DFT results

Task: estimate the HSE06 on r2SCAN geometries result for an In atom (bonded to 5 O; 2.83 Å from the defect) at interstitial H (charge +1; as a hydroxyl; nearest metals Zn at 2.2 Å, Ga at 2.4 Å, Zn at 2.4 Å, In at 2.6 Å and In at 2.8 Å) in amorphous mixed oxide of indium, gallium and zinc in the atomic proportions 2:1:1 (remark: such values missed their lab check, which had only other elements; a learned potential made the glass).
Answer: C_Q(¹¹⁵In) -185 MHz

Q: What does LAK on r2SCAN geometries give for an In atom (bonded to 5 O and 1 H; to 6 O without the defect; 2.19 Å from the defect) at an O vacancy holding one H (charge +1; as H on metal; the missing O was bonded to 2 In and 2 Zn; nearest metals In at 2.0 Å, Zn at 2.2 Å, In at 2.2 Å, Zn at 2.3 Å and Ga at 3.4 Å) in low-density a-InGaZnO4 (ρ = 5.24 g/cm³) (remark: such values missed their lab check, which had only other elements; a learned potential made the glass; the sign means little, as η is near 1)?
A: The C_Q(¹¹⁵In) is 245 MHz.

Task: estimate the LAK on r2SCAN geometries result for an In atom (bonded to 6 O; to 5 O without the defect; 2.81 Å from the defect) at interstitial H (charge -1; as a hydroxyl; nearest metals Zn at 2.7 Å, Ga at 2.7 Å, Zn at 2.7 Å, In at 2.8 Å and In at 3.0 Å) in amorphous mixed oxide of indium, gallium and zinc in the atomic proportions 4:2:3 (remark: such values missed their lab check, which had only other elements; a learned potential made the glass; metals trap two of the electrons, and in HSE06 such forms are almost never as stable as charge +1; includes a lasting rearrangement of the glass; the sign means little, as η is near 1).
Answer: C_Q(¹¹⁵In) -133 MHz

Q: What does HSE06 on r2SCAN geometries give for an In atom (bonded to 6 O; 3.14 Å from the defect) at interstitial H (charge -1; as H on metal; nearest metals In at 1.8 Å, Ga at 1.8 Å, In at 3.1 Å, Ga at 3.1 Å and In at 3.4 Å) in amorphous mixed oxide of indium, gallium and zinc in the atomic proportions 3:1:1 (remark: such values missed their lab check, which had only other elements; a learned potential made the glass; usually not the lowest form at this charge)?
A: The C_Q(¹¹⁵In) is -334 MHz.

Q: What does HSE06 on r2SCAN geometries give for an In atom (bonded to 5 O at 2.04 to 2.27 Å) in amorphous mixed oxide of indium, gallium and zinc in the atomic proportions 1:3:2 (quenched sample no. 4, free of defects) (remark: such values missed their lab check, which had only other elements; a learned potential made the glass)?
A: The C_Q(¹¹⁵In) is -161 MHz.

Task: estimate the HSE06 on r2SCAN geometries result for an In atom (bonded to 6 O; 3.58 Å from the defect) at an O vacancy (charge 0; the missing O was bonded to 3 In and 1 Zn; nearest metals In at 1.8 Å, Zn at 2.4 Å, In at 2.6 Å, In at 2.7 Å and In at 3.0 Å) in amorphous In-Zn-O with In:Zn = 5:1 (remark: such values missed their lab check, which had only other elements; a learned potential made the glass; it may ionize in a larger cell).
Answer: C_Q(¹¹⁵In) -193 MHz

Q: What does LAK on r2SCAN geometries give for an In atom (bonded to 5 O at 2.04 to 2.23 Å) in amorphous mixed oxide of indium, gallium and zinc in the atomic proportions 1:1:2 (quenched sample no. 2, free of defects) (remark: such values missed their lab check, which had only other elements; a learned potential made the glass; the sign means little, as η is near 1)?
A: The C_Q(¹¹⁵In) is -308 MHz.

Task: estimate the LAK on r2SCAN geometries result for an In atom (bonded to 6 O; to 5 O without the defect; 3.82 Å from the defect) at interstitial H (charge -1; as H on metal; nearest metals In at 1.9 Å, In at 2.1 Å, Ga at 2.2 Å, Zn at 3.0 Å and Zn at 3.1 Å) in amorphous mixed oxide of indium, gallium and zinc in the atomic proportions 5:1:3 (remark: such values missed their lab check, which had only other elements; a learned potential made the glass; usually not the lowest form at this charge).
Answer: C_Q(¹¹⁵In) -172 MHz

Task: estimate the r2SCAN meta-GGA result for an In atom (bonded to 6 O; 2.90 Å from the defect) at interstitial H (charge +1; as a hydroxyl; nearest metals Zn at 2.2 Å, Ga at 2.5 Å, In at 2.6 Å, In at 2.9 Å and In at 2.9 Å) in amorphous mixed oxide of indium, gallium and zinc in the atomic proportions 3:1:2 (remark: such values missed their lab check, which had only other elements; a learned potential made the glass).
Answer: C_Q(¹¹⁵In) -279 MHz and η (EFG) 0.76

Task: estimate the LAK on r2SCAN geometries result for an In atom (bonded to 6 O; 3.02 Å from the defect) at interstitial H (charge -1; as H on metal; nearest metals In at 1.8 Å, In at 2.0 Å, In at 2.9 Å, In at 2.9 Å and In at 3.0 Å) in amorphous In-Zn-O with In:Zn = 1:1 (remark: such values missed their lab check, which had only other elements; a learned potential made the glass; usually not the lowest form at this charge).
Answer: C_Q(¹¹⁵In) -200 MHz

Q: What does HSE06 on r2SCAN geometries give for an In atom (bonded to 5 O at 2.08 to 2.26 Å) in amorphous mixed oxide of indium, gallium and zinc in the atomic proportions 5:1:6 (quenched sample no. 2, free of defects) (remark: such values missed their lab check, which had only other elements; a learned potential made the glass)?
A: The C_Q(¹¹⁵In) is 233 MHz.

Task: estimate the HSE06 on r2SCAN geometries result for an In atom (bonded to 5 O; to 6 O without the defect; 3.31 Å from the defect) at interstitial H (charge -1; as H on metal; nearest metals Zn at 1.6 Å, Zn at 1.8 Å, In at 2.9 Å, Zn at 3.0 Å and In at 3.3 Å) in amorphous mixed oxide of indium, gallium and zinc in the atomic proportions 1:1:4 (remark: such values missed their lab check, which had only other elements; a learned potential made the glass; usually not the lowest form at this charge).
Answer: C_Q(¹¹⁵In) 263 MHz

Task: estimate the LAK on r2SCAN geometries result for an In atom (bonded to 5 O; 3.21 Å from the defect) at interstitial H (charge -1; as a hydroxyl; nearest metals In at 2.6 Å, In at 2.7 Å, In at 3.0 Å, In at 3.2 Å and In at 3.2 Å) in In2O3 with an amorphous structure (remark: such values missed their lab check, which had only other elements; a learned potential made the glass; it may ionize in a larger cell; metals trap two of the electrons, and in HSE06 such forms are almost never as stable as charge +1; includes a lasting rearrangement of the glass).
Answer: C_Q(¹¹⁵In) 195 MHz

Q: What does HSE06 on r2SCAN geometries give for an In atom (neighbours O at 2.05, 2.21, 2.24 and 2.30 Å; H at 1.72 Å; nearest metal Zn at 3.02 Å; 1.72 Å from the defect) at an O vacancy holding two H (charge 0; as two H on metals; the missing O was bonded to 1 In, 1 Ga and 2 Zn; nearest metals Ga at 1.8 Å, Zn at 1.8 Å, Zn at 2.5 Å, In at 2.9 Å and Zn at 3.5 Å) in amorphous mixed oxide of indium, gallium and zinc in the atomic proportions 1:3:6 (remark: such values missed their lab check, which had only other elements; a learned potential made the glass; includes a lasting rearrangement of the glass)?
A: The C_Q(¹¹⁵In) is -595 MHz and the η (EFG) is 0.70.

Task: estimate the r2SCAN meta-GGA result for an In atom (bonded to 6 O at 2.12 to 2.38 Å) in amorphous mixed oxide of indium, gallium and zinc in the atomic proportions 10:1:1 (quenched sample no. 2, free of defects) (remark: such values missed their lab check, which had only other elements; a learned potential made the glass).
Answer: C_Q(¹¹⁵In) -132 MHz and η (EFG) 0.70

Q: What does r2SCAN meta-GGA give for an In atom (bonded to 5 O at 2.03 to 2.26 Å) in amorphous mixed oxide of indium, gallium and zinc in the atomic proportions 1:2:1 (quenched sample no. 4, free of defects) (remark: such values missed their lab check, which had only other elements; a learned potential made the glass; the sign means little, as η is near 1)?
A: The C_Q(¹¹⁵In) is 184 MHz and the η (EFG) is 0.98.

Q: What does LAK on r2SCAN geometries give for an In atom (bonded to 5 O at 2.05 to 2.30 Å) in amorphous In-Ga-O with In:Ga = 3:1 (quenched sample no. 4, free of defects) (remark: such values missed their lab check, which had only other elements; a learned potential made the glass)?
A: The C_Q(¹¹⁵In) is -147 MHz.

Q: What does HSE06 on r2SCAN geometries give for an In atom (bonded to 5 O; 3.26 Å from the defect) at interstitial H (charge -1; as a hydroxyl; nearest metals Ga at 2.4 Å, In at 2.4 Å, Zn at 2.5 Å, Zn at 2.7 Å and In at 3.1 Å) in amorphous mixed oxide of indium, gallium and zinc in the atomic proportions 2:2:1 (remark: such values missed their lab check, which had only other elements; a learned potential made the glass; metals trap two of the electrons, and in HSE06 such forms are almost never as stable as charge +1; includes a lasting rearrangement of the glass)?
A: The C_Q(¹¹⁵In) is -313 MHz.

Task: estimate the LAK on r2SCAN geometries result for an In atom (bonded to 4 O at 2.01 to 2.12 Å) in amorphous In-Ga oxide (In:Ga = 1:1) (defect-free, quenched sample 4) (remark: such values missed their lab check, which had only other elements; a learned potential made the glass).
Answer: C_Q(¹¹⁵In) -314 MHz

Task: estimate the r2SCAN meta-GGA result for an In atom (bonded to 5 O; 2.60 Å from the defect) at interstitial H (charge -1; as a hydroxyl; nearest metals Zn at 2.4 Å, Zn at 2.5 Å, In at 2.6 Å, Zn at 2.7 Å and In at 2.9 Å) in amorphous In-Zn-O with In:Zn = 1:5 (remark: such values missed their lab check, which had only other elements; a learned potential made the glass; it may ionize in a larger cell; metals trap two of the electrons, and in HSE06 such forms are almost never as stable as charge +1).
Answer: C_Q(¹¹⁵In) 183 MHz and η (EFG) 0.62